Calculated properties

compound; space group; case; method; result
Au2Al3; No. 164; -; r²SCAN; formation energy -0.36 eV/atom
GaP3O9; No. 9; -; r²SCAN; "dh 1.7 pC/N; largest shear piezoelectric strain constant 2.3 pC/N; highest piezoelectric coupling k² for thickness-shear vibration 0.4 %"
InGaTe3; No. 9; -; r²SCAN; volume per atom 34.7 Å3/atom
ordered Hf0.5Zr0.5O2 (11-1); No. 14; -; r²SCAN+rVV10; E_vac − E_VBM 7.19 eV
ordered Hf0.8Ti0.2C; No. 166; compare: mixture; LDA; band gap calculated within the local density approximation 0.00 eV
In4SnSb2Se (101); No. 121; -; r²SCAN+rVV10; surface energy per unit area 0.61 J m⁻²
spinel ZnCr2O4; -; gap: own, wavelength: 263, period: 136, width: 41, height: 204; r²SCAN, with independent particles; "real part of the film's complex refractive index at 263 nm 2.64; imaginary refractive index k of the film at 263 nm 0.28"
Ag2CdSnSe2S2; No. 5; -; r²SCAN; "shear modulus μ 14 GPa; Young's modulus of elasticity 38 GPa"